Computed values

| Formula | System | Theory | Average nearest-neighbor distance [Å] | z_max − z_min of the atomic positions [Å] | Shortest interatomic distance between a substituted site and the remainder of the film [Å] |
|---|---|---|---|---|---|
| intermetallic La3In | (111) film, thickness ≈ 9 Å, Al substituted for the outermost In | DFT-PBE | 3.384 | 5.801 | 3.340 |